Calculated properties

Q: What does DFT (r2SCAN) give for AuCu3-type YPt3 ((001) plane strained biaxially by +2%)?
A: The lowest optical phonon at the zone centre (negative if imaginary) is 101.6 cm⁻¹.

Q: What does RPBE give for Cu [Fm-3m] (+1.6% biaxial strain in the (001) plane)?
A: The density of states within about 0.2 eV of the Fermi level is 0.301 states/eV per atom, the mean Fermi velocity is 11.16 10⁵ m/s, the Drude plasma energy (mean over directions) is 8.930 eV, the Drude plasma energy (in the basal plane) is 8.945 eV, the Drude plasma energy (along c) is 8.899 eV and the resistivity times mean free path, ρλ (mean over directions) is 6.980 10⁻¹⁶ Ω m².
As measured, unstrained Cu (Fm-3m) has a plasma energy of 9.3 eV (bulk, Drude parameter) and a plasma energy of 9.3 eV (optical constants).